First-principles data

## UAl₂O₆ (P-31m, No. 162), temperature: 300
Boltzmann equation in PET-OMat, on a structure that the potential relaxed and DFT didn't results
wave-like tunneling fraction of κL at room temperature from the Boltzmann transport equation with a machine learning potential: 3 %
four-phonon scattering fraction for heat-carrying phonons at room temperature (BTE, MLIP): 3 %
MLIP-BTE mean free path Λ50 at 50% thermal conductivity accumulation at room temperature: 48.3 nm

## AlBaBO₄ (P-6, No. 174), temperature: 300
Boltzmann equation in PET-MAD, on a structure that the potential relaxed and DFT didn't results
wave-like tunneling fraction of κL at room temperature from the Boltzmann transport equation with a machine learning potential: 5 %
four-phonon scattering fraction for heat-carrying phonons at room temperature (BTE, MLIP): 11 %
MLIP-BTE mean free path Λ50 at 50% thermal conductivity accumulation at room temperature: 22.5 nm

## OsSb₂ (Pnnm, No. 58), temperature: 300
Boltzmann equation in PET-OMAD, on a structure that the potential relaxed and DFT didn't results
wave-like tunneling fraction of κL at room temperature from the Boltzmann transport equation with a machine learning potential: 0.0 %
four-phonon scattering fraction for heat-carrying phonons at room temperature (BTE, MLIP): 6 %
MLIP-BTE mean free path Λ50 at 50% thermal conductivity accumulation at room temperature: 59.3 nm

## CaHg2S2Br2 (I212121), temperature: 300
Boltzmann equation in PET-MAD, on a structure that the potential relaxed and DFT didn't results
wave-like tunneling fraction of κL at room temperature from the Boltzmann transport equation with a machine learning potential: 14 %
four-phonon scattering fraction for heat-carrying phonons at room temperature (BTE, MLIP): 16 %
MLIP-BTE mean free path Λ50 at 50% thermal conductivity accumulation at room temperature: 11.8 nm

## ZrSiO4 (I41/amd), temperature: 300, grain: 20
Boltzmann equation in PET-MAD, on a structure that the potential relaxed and DFT didn't results
wave-like tunneling fraction of κL at room temperature from the Boltzmann transport equation with a machine learning potential: 2 %
four-phonon scattering fraction for heat-carrying phonons at room temperature (BTE, MLIP): 4 %
MLIP-BTE mean free path Λ50 at 50% thermal conductivity accumulation at room temperature: 49.4 nm
mean phonon thermal conductivity κph at room temperature and 20 nm grain size from the Boltzmann transport equation with a machine-learned interatomic potential: 7.54 W/mK

## BiThLiO (P4/nmm, No. 129), temperature: 300
Boltzmann equation in PET-MAD, on a structure that the potential relaxed and DFT didn't results
wave-like tunneling fraction of κL at room temperature from the Boltzmann transport equation with a machine learning potential: 3 %
four-phonon scattering fraction for heat-carrying phonons at room temperature (BTE, MLIP): 7 %
MLIP-BTE mean free path Λ50 at 50% thermal conductivity accumulation at room temperature: 22.1 nm

## Pt₃Hg₂O₈ (P6₃/mmc, No. 194), temperature: 300
Boltzmann equation in PET-MAD, on a structure that the potential relaxed and DFT didn't results
wave-like tunneling fraction of κL at room temperature from the Boltzmann transport equation with a machine learning potential: 8 %
four-phonon scattering fraction for heat-carrying phonons at room temperature (BTE, MLIP): 7 %
MLIP-BTE mean free path Λ50 at 50% thermal conductivity accumulation at room temperature: 11.9 nm

## NaCoO2 (P63/mmc), temperature: 300
Boltzmann equation in PET-OMat, on a structure that the potential relaxed and DFT didn't results
wave-like tunneling fraction of κL at room temperature from the Boltzmann transport equation with a machine learning potential: 1 %
four-phonon scattering fraction for heat-carrying phonons at room temperature (BTE, MLIP): 14 %
MLIP-BTE mean free path Λ50 at 50% thermal conductivity accumulation at room temperature: 28.9 nm

## RhInO₃ (R3c, No. 161), temperature: 300
Boltzmann equation in PET-OMAD, on a structure that the potential relaxed and DFT didn't results
wave-like tunneling fraction of κL at room temperature from the Boltzmann transport equation with a machine learning potential: 1 %
four-phonon scattering fraction for heat-carrying phonons at room temperature (BTE, MLIP): 4 %
MLIP-BTE mean free path Λ50 at 50% thermal conductivity accumulation at room temperature: 68.3 nm

## Al₂Rb₂B₂O₇ (P321, No. 150), temperature: 300
Boltzmann equation in PET-MAD, on a structure that the potential relaxed and DFT didn't results
wave-like tunneling fraction of κL at room temperature from the Boltzmann transport equation with a machine learning potential: 55 %
four-phonon scattering fraction for heat-carrying phonons at room temperature (BTE, MLIP): 20 %
MLIP-BTE mean free path Λ50 at 50% thermal conductivity accumulation at room temperature: 1.4 nm

## Fe2RuTe6 (Pnnm), temperature: 300
Boltzmann equation in PET-MAD, on a structure that the potential relaxed and DFT didn't results
wave-like tunneling fraction of κL at room temperature from the Boltzmann transport equation with a machine learning potential: 2 %
four-phonon scattering fraction for heat-carrying phonons at room temperature (BTE, MLIP): 3 %
MLIP-BTE mean free path Λ50 at 50% thermal conductivity accumulation at room temperature: 73.5 nm
300 K lattice thermal conductivity (LTC) along a from the Peierls–Boltzmann equation using a machine-learned potential: 13.60 W/mK
MLIP-BTE κl ∥ b at room temperature: 13.15 W/mK
c-axis phonon thermal conductivity κph at room temperature (Boltzmann transport equation, MLFF): 10.93 W/mK

## SrTeS₃ (P2₁/c, No. 14), temperature: 300
Boltzmann equation in PET-MAD, on a structure that the potential relaxed and DFT didn't results
wave-like tunneling fraction of κL at room temperature from the Boltzmann transport equation with a machine learning potential: 18 %
four-phonon scattering fraction for heat-carrying phonons at room temperature (BTE, MLIP): 6 %
MLIP-BTE mean free path Λ50 at 50% thermal conductivity accumulation at room temperature: 12.8 nm

## Cd₂HgTe₂I₂ (I2₁2₁2₁, No. 24), temperature: 300
Boltzmann equation in PET-MAD, on a structure that the potential relaxed and DFT didn't results
wave-like tunneling fraction of κL at room temperature from the Boltzmann transport equation with a machine learning potential: 28 %
four-phonon scattering fraction for heat-carrying phonons at room temperature (BTE, MLIP): 19 %
MLIP-BTE mean free path Λ50 at 50% thermal conductivity accumulation at room temperature: 13.4 nm

## Sr5Cd2Se7 (C2/m), temperature: 300
Boltzmann equation in PET-MAD, on a structure that the potential relaxed and DFT didn't results
wave-like tunneling fraction of κL at room temperature from the Boltzmann transport equation with a machine learning potential: 36 %
four-phonon scattering fraction for heat-carrying phonons at room temperature (BTE, MLIP): 15 %
MLIP-BTE mean free path Λ50 at 50% thermal conductivity accumulation at room temperature: 3.2 nm

## KSbSe2 (C2/c), temperature: 300
Boltzmann equation in PET-MAD, on a structure that the potential relaxed and DFT didn't results
wave-like tunneling fraction of κL at room temperature from the Boltzmann transport equation with a machine learning potential: 17 %
four-phonon scattering fraction for heat-carrying phonons at room temperature (BTE, MLIP): 12 %
MLIP-BTE mean free path Λ50 at 50% thermal conductivity accumulation at room temperature: 7.0 nm

## IrRhZnO₄ (Imma, No. 74), temperature: 300
Boltzmann equation in PET-MAD, on a structure that the potential relaxed and DFT didn't results
wave-like tunneling fraction of κL at room temperature from the Boltzmann transport equation with a machine learning potential: 1 %
four-phonon scattering fraction for heat-carrying phonons at room temperature (BTE, MLIP): 7 %
MLIP-BTE mean free path Λ50 at 50% thermal conductivity accumulation at room temperature: 113.8 nm